DFT results

BaGaBO3F2 (space group No. 190) was studied in SevenNet-0 (machine-learned potential), where its G_Hill equals 31.80 GPa, its isotropic Young's modulus in the Voigt–Reuss–Hill (VRH) scheme equals 81.91 GPa, its second-order elastic constant C11 equals 141.6 GPa, its second-order elastic constant C12 equals 71.17 GPa, its second-order elastic constant C13 equals 33.32 GPa and its second-order elastic constant C33 equals 71.94 GPa.
Within AM05, α-CsPbI3 (space group No. 221) is found to have a G_Hill of 7.02 GPa, an isotropic Young's modulus in the Voigt–Reuss–Hill (VRH) scheme of 18.32 GPa, a second-order elastic constant C11 of 37.76 GPa, a second-order elastic constant C12 of 4.49 GPa and a second-order elastic constant C44 of 3.59 GPa.
Within PBEsol, Rb4ZrSe4 (space group P-43m) (on the lattice of Rb4TiSe4) is found to have a G_Hill of 8.34 GPa, an isotropic Young's modulus in the Voigt–Reuss–Hill (VRH) scheme of 22.07 GPa, a second-order elastic constant C11 of 38.41 GPa, a second-order elastic constant C12 of 12.12 GPa and a second-order elastic constant C44 of 6.09 GPa.
Within MACE-MPA-0 (machine-learned potential), BaPbSO6 (space group No. 216) is found to have a G_Hill of 14.19 GPa, an isotropic Young's modulus in the Voigt–Reuss–Hill (VRH) scheme of 37.07 GPa, a second-order elastic constant C11 of 80.03 GPa, a second-order elastic constant C12 of 7.73 GPa, a second-order elastic constant C44 of 6.68 GPa and a VRH Poisson's ratio of 0.306.
Within PET-OMAD-S (machine-learned potential), GaAlPSb (space group No. 160) is found to have a G_Hill of 29.38 GPa, an isotropic Young's modulus in the Voigt–Reuss–Hill (VRH) scheme of 75.82 GPa, a second-order elastic constant C11 of 98.73 GPa, a second-order elastic constant C12 of 37.80 GPa, a second-order elastic constant C13 of 38.26 GPa and a second-order elastic constant C33 of 118.0 GPa.
Mo6GaBi (space group Pm-3) was studied in PET-OMAD-S (machine-learned potential), where its G_Hill equals 110.3 GPa, its isotropic Young's modulus in the Voigt–Reuss–Hill (VRH) scheme equals 284.1 GPa, its second-order elastic constant C11 equals 421.4 GPa, its second-order elastic constant C12 equals 124.2 GPa, its second-order elastic constant C44 equals 90.24 GPa and its VRH Poisson's ratio equals 0.288.
HfTaSi4 (space group P2/c) was studied in MACE-MPA-0 (machine-learned potential), where its G_Hill equals 109.4 GPa and its isotropic Young's modulus in the Voigt–Reuss–Hill (VRH) scheme equals 274.0 GPa.
Within LDA+U, HgF2 (space group Fm-3m) (on the lattice of CdF2) is found to have a G_Hill of 25.70 GPa, an isotropic Young's modulus in the Voigt–Reuss–Hill (VRH) scheme of 73.61 GPa, a second-order elastic constant C11 of 229.8 GPa, a second-order elastic constant C12 of 157.0 GPa and a second-order elastic constant C44 of 20.29 GPa.